Computed values

CrMn₂Se₃ [#12] by DFT (PBEsol) -> ρ 6.481 g cm⁻³, average nearest-neighbor distance ⟨dNN⟩ 2.552 Å, a 18.84 Å, cell parameter along the b axis 3.637 Å, cell length c 5.964 Å, angle β between the conventional lattice vectors a and c 90.02 deg
Ca₄GeN₄ [#14], biaxial ε∥ = +3%, (010) plane by HSE06 hybrid DFT -> calculated band gap 2.34 eV